Calculated properties

DFT (LDA) predicts that ordered In₀.₂₅Ga₀.₇₅As (Pmm2) has a calculated bandgap of 0.00 eV. Experiment gives In0.25Ga0.75As (alloy, F-43m) a band gap of 1.18 eV (film, strained on GaAs, optical measurement).